DFT results

Formula & Space group & System & Method & Remark & Result \\
\hline
Pt3Ni4 & R3 & - & HSE06 & without LO-TO splitting & highest zone-center phonon 225 cm⁻¹ \\
CsVCl$_6$ & C2/m, no. 12 & - & SevenNet-0 (machine-learned potential) & - & bulk modulus 10 GPa \\
Zn$_4$P$_6$N$_{12}$S & I-43m, no. 217 & -4.5% axial strain in the [111] direction & HSE06 & - & calculated band gap 5.83 eV \\
Al$_4$SiC$_4$ & P6$_3$mc, no. 186 & under uniaxial strain of +2% in the [0001] direction, other dimensions fixed & PBEsol & - & energy relative to the unstrained cell 5.129 meV/atom; uniaxial stress, positive in tension 7.192 GPa \\